Calculated properties

Compound, Symmetry, Case, Theory, Density of states N(E) averaged over approximately E_F ± 0.4 eV [states/eV per atom]
NiRh2ScB, P4/mmm, "Ru atom occupying a Rh lattice site (Ru_{Rh}), 1 in 12", LDA, 0.432